First-principles data

| formula | system | functional | remark | E$_B$(Mn 2p3/2) (adsorbate-free surface E$_{vac}$ = 0, calibrated to one experimental line) [eV] |
|---|---|---|---|---|
| (101) surface of α-cristobalite SiO$_2$ with a single-silanol density of 4.9 nm⁻² | Mn atom (in C3MnO3; bonded to 3 C, and to 2 O of the surface) of the adsorbed product of the step O-H* + Mn(MeCp)(CO)3 → O-Mn(CO)3* + MeCpH, surface concentration Γ = 0.61 nm⁻² | HSE06 ΔSCF on r2SCAN+rVV10 geometries | its lab check passed, but had no case like this; its calibration, in a metal, may not carry over; the product may have lower forms; less sure for a transition metal in a compound | 646.84 |